Computed values

formula  space group  system  functional  atomic volume [Å3/atom]
TiCo<sub>4</sub>Ge<sub>3</sub>  I4/mmm  -1.2% isotropic strain within the (001) plane  PBEsol  11.9